| formula | space group | theory | reflectance (λ = 450 nm) [%] | reflectance (λ = 550 nm) [%] | reflectance (λ = 633 nm) [%] | reflectance (λ = 650 nm) [%] |
|---|---|---|---|---|---|---|
| Mg₂CuZn | Cmcm | DFT-r2SCAN | 77 | 81 | 83 | 83 |
| CaMg3Au | P21/m | DFT-r2SCAN | 71 | 73 | 74 | 74 |
| Sr₃Au₄Sn₄ | Immm | DFT-r2SCAN | 43 | 48 | 59 | 60 |
| Nd₃MnBi₅ | P6₃/mcm | r2SCAN+rVV10 | 51 | 54 | 53 | 53 |